When BiSbTeSe2 (phase not stated) is measured, the band gap is 0.3 eV (single crystal, approximate, bulk gap of topological insulator). When BiSbTeSe₂ (space group R3m, rhombohedral) is calculated with rev-vdW-DF2, the calculated bandgap is 0.35 eV.

When AgHg₂GaS₄ (space group I4̄2m, tetragonal) is calculated with DD-r2SCANH with spin-orbit coupling, the calculated bandgap is 1.25 eV.